## (0001) face of wurtzite-structure ZnO after hydroxylation, carrying 5.6 OH bridges per nm², surface Zn atom (bonded to 4 O; 1.2 Å below the adsorbate-free surface's top heavy atom; one of 2 alike) beside the adsorbed product of the step O-H* + In(acac)3 → O-In(acac)2* + Hacac, coverage 0.92 per nm²
HSE06 ΔSCF on r2SCAN+rVV10 geometries results
remark: its lab check passed, but had no case like this; the slab has an unscreened polarization field; the slab's own field lowers the top's lines by roughly 0.2 eV against the substrate's; its calibration, in a metal, may not carry over; the product may have lower forms
Zn 2p3/2 binding energy (referenced to the vacuum level of the adsorbate-free surface, calibrated to one measured line): 1024.44 eV